[r²SCAN] clean TiN(100) surface, recoil ejection of N from the surface, kick 50° from the outward normal at a random open azimuth to the N atom, which has 5 N-Ti bonds to the surface and is outermost, 0.71 nm² cell at 0 K: mean length of its N-Ti bonds to the surface (before the kick) = 2.13 Å, QTAIM charge of the kicked N atom prior to the kick = -1.74 e, mean Bader charge ⟨q_Ti⟩ of its bonding partners before the recoil = 1.76 e